Simulation summary

According to optB88-vdW//rev-vdW-DF2, Al(CH3)3 adsorbed on Al/Sc-terminated Al3Sc(111) precovered with 8.6 Cl per nm² (1.16 nm² cell) (remark: the same calculation in rev-vdW-DF2 missed its lab check on clean surfaces; it binds differently on the clean surface) has a change in adsorption energy from the clean surface (positive if weaker) of 0.43 eV. At the HISS level, missing O atom near the interface of amorphous SiO2 with amorphous InGaZnO4 (0.1 Å into the amorphous SiO2 from interface 2, total charge 0, reaction: the O vacancy + H2 → 2 H on its cations) (remark: one path at one site in one model; not checked against measurements) shows a forward barrier of 1.39 eV, a reverse barrier of 2.42 eV and a reaction energy (final less initial state) of -1.03 eV. At the TASK level, 2H Cu3Al martensite (with the a axis shorter than b) (remark: not checked against measurements) shows a Fermi surface area summed over both spins of 39.4 Å⁻², a mean Fermi velocity of 11.0 ×10⁵ m/s and a density of states at the Fermi level of 0.292 states/(eV atom). According to HSE06 on r2SCAN geometries, an O atom (bonded to 2 Ga and 1 Zn; 3.80 Å from the defect) at an O vacancy (charge +2; the missing O was bonded to 1 Ga and 2 Zn; nearest metals Zn at 2.5 Å, Zn at 2.5 Å, Ga at 2.9 Å, Ga at 3.1 Å and Ga at 3.4 Å) in amorphous gallium zinc oxide with an atomic Ga:Zn ratio of 1:2 (remark: such values missed their lab check; a learned potential made the glass; includes a lasting rearrangement of the glass) has a quadrupole coupling C_Q of ¹⁷O of 5.88 MHz. According to PBE0-D3(BJ), the gas-phase reaction BH2(SiH3) → BH(SiH3) + H (remark: not checked against measurements) has a bond dissociation enthalpy at 298 K of 406.7 kJ/mol and a reaction entropy at 298 K and 1 bar of 113 J/(mol K). According to PBEsol on r2SCAN geometries, the (111) ISF in rhodium (space group Fm-3m, #225) (under 2% tensile biaxial strain in the plane) (remark: not checked against measurements) has a fault energy of 179 mJ/m². According to DFT-PBEsol, the band of the scissor of NH2 bonded to Si (mixed with the antisymmetric deformation of CH3 bonded to N; one mode per cell) at the reacting site after the step N-H* + SiMe2(NMe2)2 → N-SiMe2(NMe2)* + HNMe2 on β-Si3N4(0001) with 6.0 NH2 and 6.0 NH per nm² (1.5 nm² cell) (remark: not checked against measurements; the product may have lower forms) has an infrared intensity (per cell, field normal to the surface) of 0.1 km/mol. At the transition-state theory on RPBE//r2SCAN+rVV10 level, the etch step (*Ge)2(*GeH)GeF + H2O(g) → (*Ge)(*GeH)GeF(OH) + *GeH (H2O breaking the Ge-Ge back bond) on Ge(100)-(2×1), with one H on each dimer atom (1.28 nm² cell) (remark: r2SCAN+rVV10 missed its lab check on barriers) shows a log10 of the rate of crossing the barrier in s⁻¹ (from the gas at 1 Torr, per free site, 25 °C) of -24.2, a log10 of the rate of crossing the barrier in s⁻¹ (from the gas at 1 Torr, per free site, 250 °C) of -12.9 and a log10 of the rate of crossing the barrier in s⁻¹ (from the gas at 1 Torr, per free site, 600 °C) of -6.7. According to LAK on r2SCAN geometries, a Ga atom (bonded to 4 O; 3.71 Å from the defect) at an O vacancy holding one H (charge +1; as H on metal; the missing O was bonded to 1 In and 2 Zn; nearest metals Zn at 1.8 Å, In at 2.2 Å, Zn at 2.9 Å, Ga at 3.1 Å and Ga at 3.2 Å) in low-density a-InGaZnO4 (ρ = 5.24 g/cm³) (remark: such values missed their lab check; a learned potential made the glass) has a quadrupole coupling C_Q of ⁷¹Ga of 18.5 MHz. According to r2SCAN with semicore states, an O atom (bonded to 2 In and 1 Zn at 1.92 to 2.10 Å) in amorphous In-Ga-Zn oxide (In:Ga:Zn = 5:1:6) (defect-free, quenched sample 2) (remark: such values missed their lab check; a learned potential made the glass; the sign means little, as η is near 1) has a quadrupole coupling C_Q of ¹⁷O of 4.09 MHz. According to r2SCAN+rVV10, a rearranged form of fluorinated monoclinic ZrO2(-111), with F, after replacing 3.0 O per nm² by 2 F each (1.33 nm² cell) (remark: a rebuilt layer, which a real surface needn't reach; from a provisional projection) has a mean ICOHP of the intact back bonds to F, O before the modification (surface Zr bonded to 1 F of the added atoms) of -3.94 eV and a mean ICOHP of the intact back bonds to F, O after the modification (surface Zr bonded to 1 F of the added atoms) of -3.93 eV. According to ωB97M-V//ωB97X-D3(BJ), the gas-phase reaction WCl5 + N2H4 → W(NH2NH)Cl4 + HCl has a Eckart tunneling factor at the highest transition state (100 °C) of 1, a Eckart tunneling factor at the highest transition state (200 °C) of 1, a Eckart tunneling factor at the highest transition state (300 °C) of 1 and a Eckart tunneling factor at the highest transition state (400 °C) of 1. At the r2SCAN on HSE06 geometries level, P_O in magnesium oxide (charge +2, spin 1/2, about C2 symmetry, nucleus: O with 6 Mg at 1.94 to 2.14 Å, 3.15 Å from the atom with the most spin, mean of 2 alike) (remark: this charge is never the stable one) shows a quadrupole coupling eQVzz/h of ¹⁷O of 1.18 MHz and a net spin on the atom (in its Voronoi cell) of -0.002 electrons. At the PBE0-D3(BJ)//ωB97X-D3(BJ) level, the product complex of the gas-phase protolysis Ti(N(CH3)2)4 + NH3 → Ti(N(CH3)2)3(NH2) + HN(CH3)2 (singlet) (remark: not checked against measurements) shows an enthalpy at 298 K relative to the separated reactants of -19.0 kJ/mol. At the DFT (r2SCAN) level, an isolated Zn atom dissolved interstitially in an amorphous Si-rich SiN:H dielectric (H atomic fraction 13%) (charge +1, mean over cells' lowest sites) (remark: this method missed its lab check; the glass is a bond-switching model) shows a distance from Zn to its nearest atom of 2.13 Å. At the r2SCAN molecular dynamics level, one impact of a neutral 4 eV Xe atom on pristine platinum (111) surface (incident at 45° from the normal, on a line that passes 1.37 Å from Pt at the top and 0.74 Å from Pt at the top, slab at 0 K, depths below the host's highest atom, negative above it) (remark: one trajectory, not a mean) shows a kinetic energy of the slab (at 430.3 fs) of 0.58 eV. According to ωB97X-D3(BJ), gaseous SnMe2Cl2 (name: dichlorodimethyltin) has a Hirshfeld charge on the Sn atom of 0.56 e, a Hirshfeld charge on each methyl ligand of -0.06 e and a Hirshfeld charge on each Cl atom of -0.22 e. According to HSE06 (relaxed in HSE06), Cl on O's site in amorphous In-Ga-Zn oxide (In:Ga:Zn = 2:1:1) (at an O site originally bonded to Ga at 1.86 Å, Ga at 1.88 Å, Zn at 2.10 Å, In at 2.14 Å) (remark: a learned potential made the glass; not checked against measurements; one site in one model) has a reaction energy of filling the O vacancy (negative if favourable) (from ½Cl2, charge 0 when empty and +1 when filled, Fermi level at the conduction band minimum) of -1.33 eV and a reaction energy of filling the O vacancy (negative if favourable) (from ½Cl2, charge +2 when empty and +1 when filled, Fermi level at the conduction band minimum) of -1.58 eV. At the transition-state theory on optB88-vdW//r2SCAN+rVV10 level, the reaction MoF6 → MoF4* + F* + F* (in which further bonds part too) on clean (110) surface of molybdenum (1.12 nm² cell, gas at 10 Pa) (remark: r2SCAN+rVV10 missed its lab check on sticking probabilities; with estimated vibrations) shows a log10 of the rate constant of the reaction from the adsorbed state in s⁻¹ (250 °C) of 11.8. According to PBE0-D3(BJ)//ωB97X-D3(BJ), the gas-phase reaction MoOF4 + HI → MoOF3I + HF (remark: the same calculation in ωB97M-V missed its lab check on transition metals' reaction enthalpies) has a reaction enthalpy at 298 K of 16.1 kJ/mol. At the ωB97M-V//ωB97X-D3(BJ) level, the gas-phase dissociation WO(OMe)⁻ → W(OMe)⁻ + O (remark: not checked against measurements; a ground state's spin is unsure) shows a dissociation energy at 0 K of 8.24 eV. According to r2SCAN+rVV10//rev-vdW-DF2, iodine adatom layer on the silicon-terminated Mo5Si3(110) surface (1.01 nm² cell) (remark: not checked against measurements) has a mean formation energy per adsorbate (7.0 per nm², against I2(g)) of -1.57 eV, a mean formation energy per adsorbate (8.0 per nm², against I2(g)) of -1.36 eV and a mean formation energy per adsorbate (9.0 per nm², against I2(g)) of -1.07 eV. According to DFT (r2SCAN), N_i in copper dialuminide (space group I4/mcm, #140) (most stable site, N next to 4 Al, N taken from NH3 with release of H2) (remark: not checked against measurements) has a solution energy (without zero-point energy) of -0.47 eV and a solution energy (with zero-point energy) of -0.89 eV. At the PBEsol on HSE06 geometries level, interstitial Tc in diamond cubic Si (space group Fd-3m) (charge 0, spin 1/2, about D2d symmetry, nucleus: Si with 4 Si at 2.33 to 2.39 Å and 1 Tc at 2.45 Å, 2.45 Å from the atom with the most spin, mean of 4 alike) (remark: not a gapped ground state in this method; sensitive to the k-mesh; the isotropic part lacks core polarization) shows an isotropic ²⁹Si hyperfine coupling a of -5.11 MHz and an axial ²⁹Si hyperfine coupling b (A∥ = a + 2b) of -4.33 MHz. According to hybrid DFT (HSE06), N on O's site next to a vacancy of Zn in wurtzite ZnO (space group P63mc) (charge 0, spin 1/2, about C1 symmetry, nucleus: O with 4 Zn at 1.96 to 2.02 Å, 3.0 Å from the atom with the most spin) (remark: this charge is never the stable one) has an isotropic ¹⁷O hyperfine coupling a of -13.3 MHz, an axial ¹⁷O hyperfine coupling b (A∥ = a + 2b) of -3.11 MHz, a quadrupole coupling eQVzz/h of ¹⁷O of -0.41 MHz, a field-gradient asymmetry η of 0.73, a net spin on the atom (in its Voronoi cell) of 0.018 electrons and a net s spin on the atom (in its PAW sphere) of 0.002 electrons. According to ωB97M-V//ωB97X-D3(BJ), the gas-phase dissociative ionization e⁻ + SnH2(py) → SnH(py) + H⁺ + 2 e⁻ (py: pyridine) (remark: not checked against measurements) has a thermochemical threshold energy at 0 K of 16.19 eV. According to PBEsol on HSE06 geometries, Ge on N's site in wurtzite AlN (space group P63mc) (charge +1, spin 1, about Cs symmetry, nucleus: Al with 3 N at 1.86 to 1.88 Å and 1 Ge at 2.28 Å, 2.28 Å from the atom with the most spin) has a net spin on the atom (in its Voronoi cell) of 0.059 electrons. According to r2SCAN+rVV10, MoO2Cl2 adsorbed on a full inhibitor layer of CF3COOH (bound by CF3COOH + OH* → C2O2F3* + H2O; 3.6 per nm²) on amorphous Al2O3 film surface with an areal OH density of 7.2/nm² (1.11 nm² cell) (remark: not checked against measurements; one patch of a glass that a learned potential made; the slab has a lower form) has a molecular adsorption energy (negative if bound) of -0.79 eV. At the r2SCAN+rVV10 level, anatase TiO2 ((001) film at +1% biaxial strain, space group I41/amd) (remark: not checked against measurements) shows a mean bond length of Ti of 1.952 Å, a shortest bond of Ti of 1.943 Å, an effective coordination number of Ti of 6, a largest displacement of Ti from its ideal site of 0.00 Å and a largest displacement of O from its ideal site of 0.02 Å. At the RPBE//r2SCAN+rVV10 level, the reaction H* + H* → H2(g) (recombinative desorption) at neighbouring atoms of two dimers in one row (Si-H and Sn-H) on otherwise clean Si(001)-2×1 (2.36 nm² cell) (remark: r2SCAN+rVV10 missed its lab check on barriers; a state with two lone dangling bonds may have a lower, spin-polarized form) shows an activation barrier of 1.19 eV and a reverse barrier (from the adsorbed products) of 0.43 eV. At the DFT (r2SCAN) level, Mn at the Σ7 (321)[-111] symmetric tilt grain boundary in fcc Ir (substituting on the most compressed Ir site, one solute atom per 0.83 nm²) (remark: this method missed its lab check) shows a segregation energy from a substitutional site in bulk Ir (negative if bound) of 0.06 eV. According to DD-PBE0 on HSE06 geometries, V_B in hexagonal boron nitride (at the measured lattice, charge -2, spin 1/2, about Cs symmetry, nucleus: N with 3 B at 1.43 to 1.61 Å, part of the defect, 2.97 Å from the atom with the most spin) has an isotropic ¹⁴N hyperfine coupling a of -0.99 MHz, an axial ¹⁴N hyperfine coupling b (A∥ = a + 2b) of -0.12 MHz, a quadrupole coupling eQVzz/h of ¹⁴N of -3.00 MHz and a net spin on the atom (in its Voronoi cell) of -0.001 electrons.